Calculated properties

r2SCAN meta-GGA predicts that lithium barium plutonium oxide (LiBa$_{4}$Pu$_{3}$O$_{12}$) in #12 (remark: has imaginary modes; without LO-TO splitting) has a highest optical phonon frequency at Γ of 718 cm^-1.
r2SCAN+rVV10 predicts that Th3P4-type Th$_{3}$Sb$_{4}$ (remark: without LO-TO splitting) has a highest optical phonon frequency at Γ of 149 cm^-1.
r2SCAN meta-GGA gives orthorhombic perovskite KCaF$_{3}$ (remark: without LO-TO splitting) a highest optical phonon frequency at Γ of 445 cm^-1.
r2SCAN+rVV10 gives ZnInGaTe$_{2}$Se$_{2}$ in #1 (remark: without LO-TO splitting) a highest optical phonon frequency at Γ of 232 cm^-1.
r2SCAN meta-GGA gives cesium zirconium fluoride (Cs$_{2}$ZrF$_{6}$) in #164 (remark: without LO-TO splitting) a highest optical phonon frequency at Γ of 569 cm^-1.
r2SCAN meta-GGA gives ZnInON in #26 (remark: without LO-TO splitting) a highest optical phonon frequency at Γ of 579 cm^-1.
r2SCAN meta-GGA gives barium yttrium zinc oxide (Ba$_{5}$Y$_{8}$Zn$_{4}$O$_{21}$) in #87 (remark: without LO-TO splitting) a highest optical phonon frequency at Γ of 598 cm^-1.
r2SCAN meta-GGA predicts that manganese aluminum silicide (MnAlSi) in #62 (remark: without LO-TO splitting) has a highest optical phonon frequency at Γ of 520 cm^-1.
r2SCAN+U predicts that ZnNi3O7 in R-3 (remark: without LO-TO splitting) has a highest optical phonon frequency at Γ of 709 cm^-1.
r2SCAN+rVV10 gives copper beryllium tin telluride (Cu$_{2}$BeSnTe$_{4}$) in #82 (remark: without LO-TO splitting) a highest optical phonon frequency at Γ of 431 cm^-1.
r2SCAN meta-GGA predicts that AgS$_{2}$O$_{7}$ in #2 (remark: without LO-TO splitting) has a highest optical phonon frequency at Γ of 1335 cm^-1.
r2SCAN meta-GGA predicts that CuInF6 in R-3 (remark: without LO-TO splitting) has a highest optical phonon frequency at Γ of 587 cm^-1.
r2SCAN meta-GGA gives strontium magnesium vanadium oxide (SrMg$_{2}$V$_{2}$O$_{8}$) in #110 (remark: without LO-TO splitting) a highest optical phonon frequency at Γ of 954 cm^-1.
r2SCAN+U gives Mg2MnSnO6 in R3 (remark: without LO-TO splitting) a highest optical phonon frequency at Γ of 709 cm^-1.
r2SCAN meta-GGA predicts that barium copper aluminum fluoride (Ba$_{3}$Cu$_{2}$Al$_{2}$F$_{16}$) in #4 (remark: without LO-TO splitting) has a highest optical phonon frequency at Γ of 705 cm^-1.
r2SCAN+U gives barium vanadium fluoride (BaVF$_{5}$) in #15 (remark: without LO-TO splitting) a highest optical phonon frequency at Γ of 568 cm^-1.